Calculated properties

CdMg2ZnSe4 in P-42m / DFT (PBE) / longitudinal speed of sound in a polycrystal 4.129 km/s / transverse speed of sound in a polycrystal 2.064 km/s / elastic Debye temperature 230.6 K
BiCo4Zr4Sb3 in P-43m, no. 215 / DFT (PBE) / longitudinal speed of sound in a polycrystal 5.212 km/s / transverse speed of sound in a polycrystal 2.956 km/s / elastic Debye temperature 365.6 K
antiperovskite SnCa3O / DFT (PBE) (remark: doubtful) / longitudinal speed of sound in a polycrystal 5.586 km/s / transverse speed of sound in a polycrystal 3.450 km/s / elastic Debye temperature 400.1 K
aluminium / EAM (force field) / longitudinal speed of sound in a polycrystal 6.594 km/s / transverse speed of sound in a polycrystal 3.303 km/s / elastic Debye temperature 432.3 K [observed: longitudinal speed of sound = 6.42 km/s (298 K), transverse speed of sound = 3.04 km/s (298 K), Debye temperature = 426 K (calorimetric, limit T to 0 K)]